orthorhombic Ir₆Zn₃Al₂Ga [Cmmm] | optB88-vdW (remark: doubtful: it includes the strain energy of another functional's geometry) | ΔE_mix vs. P4/mmm Ir₂ZnAl and P4/mmm Ir₂ZnGa: 1.893 meV atom⁻¹